Computed values

| formula | symmetry | method | remark | result |
|---|---|---|---|---|
| AgZr₂Si | No. 123 | PET-MAD-S 1.6 (machine-learned potential) | - | elastic modulus C44 58.86 GPa; ν_VRH 0.402; longitudinal wave speed cL in a polycrystal 4.547 km/s; vt (polycrystal) 1.845 km/s; Debye temperature derived from elastic moduli 235.2 K |
| Fe₂AgIO₆ | No. 146 | DFT-PBEsol | - | elastic modulus C44 -0.29 GPa; maximum local spin moment 3.522 μB |
| PdIrSi | No. 216 | DFT-PBEsol | - | elastic modulus C44 59.29 GPa; ν_VRH 0.339; longitudinal wave speed cL in a polycrystal 5.298 km/s; vt (polycrystal) 2.617 km/s; Debye temperature derived from elastic moduli 357.1 K |
| Al₃PdIr₂Zr₃ | No. 189 | SevenNet-l3i5 (machine-learned potential) | - | elastic modulus C44 31.77 GPa; ν_VRH 0.420; longitudinal wave speed cL in a polycrystal 4.618 km/s; vt (polycrystal) 1.710 km/s; Debye temperature derived from elastic moduli 222.1 K |
| RhLiCs₂Br₆ | No. 164 | PET-OMAD-S (machine-learned potential) | - | elastic modulus C44 2.11 GPa; Γ-point frequency of the computational cell's topmost phonon branch 293.3 1/cm; ν_VRH 0.295; longitudinal wave speed cL in a polycrystal 1.991 km/s; vt (polycrystal) 1.074 km/s; Debye temperature derived from elastic moduli 114.3 K |
| WHf₂Se₄Te₂ | No. 156 | rVV10 | - | elastic modulus C44 14.07 GPa; ν_VRH 0.233 |
| Pb₃SnSeTe₃ | No. 160 | PET-OMAD-S (machine-learned potential) | - | elastic modulus C44 41.17 GPa; ν_VRH 0.282; longitudinal wave speed cL in a polycrystal 2.945 km/s; vt (polycrystal) 1.623 km/s; Debye temperature derived from elastic moduli 170.4 K |
| Cu2InGaO4 | P-6m2 | PET-MAD-S 1.6 (machine-learned potential) | - | elastic modulus C44 26.24 GPa; ν_VRH 0.357; longitudinal wave speed cL in a polycrystal 5.789 km/s; vt (polycrystal) 2.727 km/s; Debye temperature derived from elastic moduli 396.3 K |
| CuHfSc₂ | No. 123 | PET-OMat-S (machine-learned potential) | - | elastic modulus C44 50.31 GPa; ν_VRH 0.291; longitudinal wave speed cL in a polycrystal 4.333 km/s; vt (polycrystal) 2.352 km/s; Debye temperature derived from elastic moduli 287.0 K |
| PdPt₂Fe | No. 123 | PET-OMat-S (machine-learned potential) | not the ground state | elastic modulus C44 79.56 GPa; ν_VRH 0.319; longitudinal wave speed cL in a polycrystal 4.009 km/s; vt (polycrystal) 2.069 km/s; Debye temperature derived from elastic moduli 281.5 K |
| PdZrSi | No. 189 | MACE-MPA-0 (machine-learned potential) | - | elastic modulus C44 118.9 GPa; ν_VRH 0.281; longitudinal wave speed cL in a polycrystal 5.830 km/s; vt (polycrystal) 3.218 km/s; Debye temperature derived from elastic moduli 418.8 K |
| CuPd₂Hf | No. 139 | PET-OMat-S (machine-learned potential) | - | elastic modulus C44 84.10 GPa; ν_VRH 0.323; longitudinal wave speed cL in a polycrystal 4.530 km/s; vt (polycrystal) 2.316 km/s; Debye temperature derived from elastic moduli 309.6 K |
| Al5As4Sb | I-4 | PET-OMat-S (machine-learned potential) | - | elastic modulus C44 48.13 GPa; ν_VRH 0.253; Vickers hardness HV from an empirical formula 5.628 GPa; longitudinal wave speed cL in a polycrystal 5.496 km/s; vt (polycrystal) 3.161 km/s; Debye temperature derived from elastic moduli 358.6 K |
| Ge₄S₇Te | No. 160 | PET-MAD-S 1.6 (machine-learned potential) | - | elastic modulus C44 23.42 GPa; ν_VRH 0.289; longitudinal wave speed cL in a polycrystal 4.593 km/s; vt (polycrystal) 2.503 km/s; Debye temperature derived from elastic moduli 303.0 K |
| Zn₅Cd₂MgS₈ | No. 156 | PET-OMat-S+D3(BJ) (machine-learned potential) | - | elastic modulus C44 20.83 GPa; ν_VRH 0.337; longitudinal wave speed cL in a polycrystal 4.993 km/s; vt (polycrystal) 2.475 km/s; Debye temperature derived from elastic moduli 299.0 K |
| Mn₃Ti₂Y | No. 123 | PET-OMat-S (machine-learned potential) | - | elastic modulus C44 36.28 GPa; ν_VRH 0.283; longitudinal wave speed cL in a polycrystal 4.599 km/s; vt (polycrystal) 2.529 km/s; Debye temperature derived from elastic moduli 334.1 K |